- clean ($\bar{1}$11) face of ZrO$_{2}$ in the monoclinic phase, C atom (in C12H29N3Ta; bonded to N and 3 C) of reacted Ta(NtBu)(NEt2)3 (split into C12H29N3Ta (on O and Zr) and C4H10N (on Zr)), coverage 0.56 per nm²: PBEsol ΔSCF on r2SCAN+rVV10 geometries (remark: not checked against measurements; other products may be lower) core-level C 1s binding-energy shift (relative to C bonded to N and 3 C in gaseous Ta(NtBu)(NEt2)3) 0.29 eV
- clean (1$\bar{1}$02) face of Al$_{2}$O$_{3}$ in the alpha phase, C atom (bonded to H, N and C; one of 2 alike) of intact adsorbed pyridine, coverage 0.82 per nm²: PBEsol ΔSCF on r2SCAN+rVV10 geometries (remark: not checked against measurements; less sure, as electrons probably drifted into a level that the hole pulls down) CLS of C 1s relative to C bonded to H, N and C in gaseous pyridine (C5H5N) 0.20 eV
- aminated monoclinic HfO2(001), with 3.8 bridging NH2 and 3.8 bridging OH per nm², C atom (in C5HF6O2; bonded to H and 2 C) of reacted hexafluoroacetylacetone (enol) (split into C5HF6O2 (on Hf) and H (on O)), coverage 0.95 per nm²: PBEsol ΔSCF on r2SCAN+rVV10 geometries (remark: not checked against measurements; the surface is metastable, as it has a lower form; other products may be lower) C 1s binding energy minus that of C attached to H and 2 C in gas-phase hexafluoroacetylacetone -2.57 eV
- (101) surface of α-cristobalite SiO$_{2}$ with a single-silanol density of 4.9 nm⁻², C atom (in C6H18MoN3; bonded to 3 H and N; one of 6 alike) of the adsorbed product of the step O-H* + Mo(NMe2)4 → O-Mo(NMe2)3* + HNMe2, coverage 0.61 per nm²: r2SCAN ΔSCF on r2SCAN+rVV10 geometries (remark: not checked against measurements; the product may have lower forms) core-level C 1s binding-energy shift relative to C bonded to 3 H and N in gaseous Mo(NMe2)4 0.38 eV, initial-state part of the C 1s shift (relative to C bonded to 3 H and N in gaseous Mo(NMe2)4) 0.84 eV, final-state (screening) part of the C 1s shift (relative to C bonded to 3 H and N in gaseous Mo(NMe2)4) -0.46 eV
- unterminated 4H-SiC(11$\bar{2}$0) surface, C atom (in C2H5; bonded to 3 H and C) of reacted ZnEt2 (split into C2H5Zn (on C and Si) and C2H5 (on Si)), coverage 0.93 per nm²: r2SCAN ΔSCF on r2SCAN+rVV10 geometries (remark: not checked against measurements; other products may be lower) C 1s XPS binding-energy shift relative to C bonded to 3 H and C in gaseous diethylzinc (DEZ) -0.12 eV, initial-state part of the C 1s shift (relative to C bonded to 3 H and C in gaseous ZnEt2) 1.44 eV, core-hole screening (final-state) term of the C 1s binding energy shift w.r.t. C with 3 H and one C neighbors in gas-phase DEZ -1.56 eV
- clean Si(111)(2×2), adatom–rest-atom model, C atom (bonded to H and 2 C) of intact adsorbed acetylacetone (enol), coverage 0.65 per nm²: HSE06 ΔSCF on r2SCAN+rVV10 geometries (remark: not checked against measurements; the real surface's full reconstruction is left out; at best metastable, as a reacted form is lower) C 1s binding energy shift relative to C bonded to H and 2 C in gas-phase acetylacetone -1.22 eV
- β-Si3N4(0001) with 6.0 OH and 6.0 NH per nm², C atom (in C12H33N4Zr; bonded to 3 H and N; C-N 1.45 Å) of reacted Zr(NEtMe)4 (turned into C12H33N4Zr (with H from the slab, on O)), coverage 0.67 per nm²: r2SCAN ΔSCF on r2SCAN+rVV10 geometries (remark: not checked against measurements; the surface is metastable, as it has a lower form; other products may be lower) C 1s core-level binding-energy shift relative to C bonded to 3 H and N in gaseous Zr(NEtMe)4, averaged over 4 such atoms -0.25 eV, initial-state part of the C 1s shift (relative to C bonded to 3 H and N in gaseous Zr(NEtMe)4, a mean over 4 such atoms) 0.44 eV, final-state (screening) part of the C 1s shift (relative to C bonded to 3 H and N in gaseous Zr(NEtMe)4, a mean over 4 such atoms) -0.69 eV
- bare (110)-oriented tungsten surface, C atom (bonded to H and 2 C, and to 3 W of the surface) of intact adsorbed (benzene)(1,3-cyclohexadiene)ruthenium, coverage 0.88 per nm²: RPBE ΔSCF on r2SCAN+rVV10 geometries (remark: not checked against measurements; partly dissociated, with a bond stretched by over 18%) core-level C 1s binding-energy shift (relative to C bonded to H, 2 C and Ru in gaseous Ru(C6H6)(chd), a mean over 6 such atoms, after adding the adsorbate-free surface's work function) -0.76 eV
- bare Ir(111), C atom (bonded to 3 H and C; one of 4 alike) of intact adsorbed SiH2(NEt2)2, coverage 0.63 per nm²: RPBE ΔSCF on r2SCAN+rVV10 geometries (remark: not checked against measurements; at best metastable, as a reacted form is lower) core-level C 1s binding-energy shift (relative to C bonded to 3 H and C in gaseous SiH2(NEt2)2, after adding the adsorbate-free surface's work function) -0.61 eV
- nitrided SiO2 on 4H-SiC(11-20), C atom (bonded to 1 H at 1.11 Å and 3 Si at 1.94 to 1.98 Å; bonded to the added H; 3.8 Å into the 4H-SiC from the interface) at interstitial H (charge +1; 4.8 Å into the 4H-SiC from the interface) in a stack: HSE06 ΔSCF (remark: atoms' shifts narrowly missed their lab check; one small model of the interface) C 1s BE shift vs. the same atom without the defect 1.66 eV
- (0001)-oriented AlN with three-quarters of a monolayer of fluorine atoms, referenced to the topmost aluminum layer, C atom (bonded to N and Al of the surface) of reacted CF2 (split into C (on Al and N) and 2 × F (on Al)), coverage 1.00 per nm²: r2SCAN ΔSCF on r2SCAN+rVV10 geometries (remark: not checked against measurements; the slab has an unscreened polarization field; other products may be lower; less sure, as electrons probably drifted into a level that the hole pulls down) ΔBE(C 1s) vs. gas-phase CF$_{2}$ (reference C bonded to 2 F) -5.34 eV, core-hole screening part of the C 1s CLS relative to C coordinated to 2 F in an isolated CF$_{2}$ molecule -3.18 eV
- bare Co(0001), C atom (bonded to H and 2 C, and to Co of the surface; C-C 1.43 to 1.44 Å, C-surface Co 2.36 Å; one of 2 alike) of intact adsorbed PhSH, coverage 1.19 per nm²: PBEsol ΔSCF on r2SCAN+rVV10 geometries (remark: not checked against measurements; at best metastable, as a reacted form is lower) core-level C 1s binding-energy shift (relative to C bonded to H and 2 C in gaseous PhSH, C-C 1.39 to 1.40 Å, after adding the adsorbate-free surface's work function) -0.36 eV
- Ru(0001) with one hcp-bound O atom per four top-layer Ru atoms (2×2 periodicity), C atom (bonded to 2 H, O and C; one of 3 alike) of intact adsorbed (3-aminopropyl)triethoxysilane, coverage 0.57 per nm²: RPBE ΔSCF on r2SCAN+rVV10 geometries (remark: not checked against measurements; the hole is probably overscreened in this small cell) core-level C 1s binding-energy shift (relative to C bonded to 2 H, O and C in gaseous APTES, after adding the adsorbate-free surface's work function) 0.49 eV